First-principles data

Formula  Space group  System  Functional  Remark  Result
monoclinic ZnGaInO4  P2/m  Zn vacancy neighboring Mg substituting for Zn, Ga and Zn ordered in rows, charge -1, spin 1/2, about C1 symmetry, nucleus: Zn with 4 O at 1.97 to 1.99 Å, 1.99 Å from the atom with the most spin  r2SCAN on HSE06 geometries  this charge is never the stable one; the isotropic part lacks core polarization  isotropic hyperfine coupling constant of ⁶⁷Zn -16.1 MHz; b(⁶⁷Zn) (hyperfine convention A∥ = a + 2b) -1.63 MHz
gaseous RhCp(C2Me2)(CO)⁺  -  cation of: (2-butyne)(carbonyl)(cyclopentadienyl)rhodium  ωB97M-V//ωB97X-D3(BJ)  -  spin multiplicity of the ground state 2
gas-phase ion-pair process e⁻ + MoO2Cl(OH) → MoO2Cl⁺ + OH⁻ + e⁻  -  -  B2GP-PLYP-D3(BJ)//ωB97X-D3(BJ)  not checked against measurements  reaction threshold energy from thermochemistry at 0 K 12.01 eV
a stack of Si2N2O on Si(001)  -  interface 2  HISS  one small model of the interface; the same calculation in HSE06 missed its lab check  VBO (VBM of Si minus VBM of amorphous Si2N2O) 2.08 eV; conduction-band discontinuity ΔE_c, amorphous Si2N2O minus Si 2.40 eV
Zr–O bond cleavage in Zr(OH)3-OZr(OH)3 (a cluster model of ZrO2) by HF in aqueous solution  -  explicit solvation by 3 extra H2O, etchant conc. 1 M, alternate mechanism to the lowest found, via initial addition of the new ligand to the metal  PBE0-D3(BJ)/SMD//B3LYP-D4  this method missed its lab check; the metal has fewer neighbors than in many solids, so may react far more easily than its film; the metal may hold too few waters; ωB97M-V's barriers on metals are below measured ones; forms with a further bridge, which can be much lower, were left out  maximum Gibbs energy rise from the reactants or any minimum to a later transition state at 25 °C 45.0 kJ/mol
amorphous oxide with a metal composition of In:Ga:Zn = 5:1:6  -  O atom (bonded to 2 In and 2 Zn at 2.04 to 2.20 Å), quenched sample no. 2, free of defects  DFT (r2SCAN)  such values missed their lab check; a learned potential made the glass; the sign means little, as η is near 1  C_Q (e²qQ/h) of ¹⁷O -3.87 MHz; electric field gradient asymmetry parameter 0.91
a free-standing (010) film of 8 cation layers cut from polar orthorhombic (Pca21) HfO2  -  polar axis c, bare  r2SCAN+rVV10  not checked against measurements  average cation Bader charge in cation layer 1 from the surface (averaged over both surfaces) 2.57 e; average cation Bader charge in cation layer 2 from the surface (averaged over both surfaces) 2.65 e; average cation Bader charge in cation layer 3 from the surface (averaged over both surfaces) 2.66 e; average cation Bader charge in cation layer 4 from the surface (averaged over both surfaces) 2.66 e
amorphous oxide with a metal composition of In:Ga:Zn = 5:1:3  -  O atom (bonded to 2 In and 1 Zn; to 3 In and 1 Zn without the defect; 1.63 Å from the defect) at interstitial H (charge +1; as a hydroxyl; nearest metals Zn at 2.3 Å, In at 2.6 Å, In at 2.7 Å, In at 2.8 Å and In at 2.9 Å)  HSE06 on r2SCAN geometries  such values missed their lab check; a learned potential made the glass; the sign means little, as η is near 1  C_Q (e²qQ/h) of ¹⁷O 3.51 MHz
reaction Ir(acac)* → Ir* + acac* on Ir(111)  -  acac: acetylacetonate  optB88-vdW//rev-vdW-DF2  the same calculation in rev-vdW-DF2 missed its lab check  energy barrier for the surface reaction from the adsorbed initial state 1.15 eV
3C-SiC  F-43m  Fe on Si's site, charge +1, 1 unpaired electron  HSE06 (partly with r2SCAN force constants) + T-matrix  not checked against measurements; the defect's scattering is probably a little low; a weak resonance can come from the cell's size; leaves out scattering by the defect's spin or reorientation; from a small supercell, whose images affect the defect strongly  resonant frequency of phonon–defect scattering 6.2 THz
bare siloxane-terminated α-quartz SiO2(0001)  -  reaction H2S → SH* + H* (dissociative adsorption), 1.44 nm² surface cell  r2SCAN+rVV10  one edge is a state of the slab's back  top of the slab's occupied states referenced to vacuum before the step -8.78 eV; lowest unoccupied orbital energy of the unreacted slab on the vacuum scale -2.26 eV
cleavage of the AlH3–NH3 bond in gas-phase AlH3(NH3)  -  -  CCSD(T)//ωB97X-D3(BJ)  not checked against measurements  bond dissociation energy at 0 K 1.13 eV
gas-phase ion-pair formation e⁻ + NiF(dmap) → NiF⁻ + dmap⁺ (rearranged) + e⁻  -  dmap: 1-dimethylamino-2-propoxo  r2SCAN-D4//ωB97X-D3(BJ)  not checked against measurements; a ground state's spin is unsure  reaction threshold energy from thermochemistry at 0 K 8.19 eV
clean Cu(111) surface  -  reaction Ru(EtCp)2 → C14H17Ru* + H* (by C-H scission; Ru(EtCp)2 = bis(ethylcyclopentadienyl)ruthenium) at a full inhibitor layer of hexafluoroacetylacetone (enol) (bound by Hhfac → C5HO2F6* + ½ H2; 2.7 per nm²), less one molecule per cell,, 1.48 nm² surface unit cell  r2SCAN+rVV10  an unconfirmed saddle; the inhibitors move aside, over an unknown barrier  QTAIM charge of the reacting C atom at the transition state -0.34 e; QTAIM charge of the reacting H atom at the transition state -0.05 e
reaction Ru(C2H5)Cp(CO)2(g) + (CH3)3CNH2(g) → Ru(s) + 5 C2H4(g) + HCN(g) + 2 CO(g)  -  -  rev-vdW-DF2  this method missed its lab check, putting depositions too far uphill  reaction energy (electronic) 6.69 eV; ΔG at 200 °C with each gas at 1 bar 1.61 eV; ΔG at 300 °C with each gas at 1 bar 0.67 eV; ΔG at 400 °C with each gas at 1 bar -0.26 eV
Pt(111) with adsorbed cyclo-C(CH3)CH2CH2CHCH  -  -  rev-vdW-DF2  -  nearest-neighbour C_ads–Pt_surf distance 2.11 Å; longest C-C bond length in the adsorbate 1.54 Å